{"compound": "Tl₂Ga₂SeTe₂S", "space_group": "Pm", "method": "DFT (PBEsol)", "remark": "doubtful: the gap is so narrow that the bands may be inverted", "CBM effective mass [m_e]": 0.43}